kotulskite (PdTe) in P63/mmc by PBE => density of states within about 0.2 eV of the Fermi level 0.496 states/eV per atom, mean Fermi velocity 5.810 10⁵ m/s
AgLaSb$_2$ in P4/nmm, tetragonal by PBE (remark: doubtful: the k-mesh, or the interpolation on it, may be too coarse) => density of states within about 0.2 eV of the Fermi level 0.273 states/eV per atom
rock-salt TiN in Fm-3m, +1.2% uniaxial strain along [001] by r2SCAN => density of states within about 0.2 eV of the Fermi level 0.412 states/eV per atom, mean Fermi velocity 7.225 10⁵ m/s, Drude plasma energy (mean over directions) 7.821 eV, Drude plasma energy (in the basal plane) 7.858 eV, Drude plasma energy (along c) 7.745 eV, resistivity times mean free path, ρλ (mean over directions) 6.001 10⁻¹⁶ Ω m² [lab value: unstrained TiN (Fm-3m): plasma energy = 7 eV]
SrSi$_2$ in I4$_1$/amd, tetragonal, on the lattice of LaSi2 by PW91 => density of states within about 0.2 eV of the Fermi level 0.261 states/eV per atom
Sn$_2$AgPd in P$\bar{3}$m1, trigonal by PBEsol => density of states within about 0.2 eV of the Fermi level 0.353 states/eV per atom, mean Fermi velocity 9.905 10⁵ m/s, shear modulus (Hill average) 23.66 GPa, Young's modulus (Hill average) 65.43 GPa, elastic constant C11 111.7 GPa, elastic constant C12 92.56 GPa
Nb$_2$B in P$\bar{3}$m1, trigonal by PBEsol => density of states within about 0.2 eV of the Fermi level 0.666 states/eV per atom, elastic constant C11 356.8 GPa, elastic constant C12 133.5 GPa, elastic constant C13 106.2 GPa, elastic constant C33 330.2 GPa, elastic constant C44 16.90 GPa
Ni$_2$CaAs$_2$ in I4/mmm, tetragonal by PBEsol => density of states within about 0.2 eV of the Fermi level 0.488 states/eV per atom
InCuPd$_2$ in P$\bar{6}$m2, hexagonal, on the lattice of Ag2CuIn by PBEsol (remark: doubtful) => density of states within about 0.2 eV of the Fermi level 0.501 states/eV per atom